Simulation summary

TASK predicts that an interstitial C atom close to the interface between SiO2 and 4H-SiC(1-100) (a-SiO2, distance to interface 1 = 5.7 Å, q = +2: bonds to 1 O + 1 Si, q = -2: bonds to 1 O + 2 Si) (remark: one site in one model; one charge is only metastable; includes a wider rearrangement of the stack; the defect moves or rebonds away from this site; the same calculation in HSE06 missed its lab check) has a position of the -1/-2 charge transition level relative to the valence-band maximum of 4H-SiC of 3.95 eV.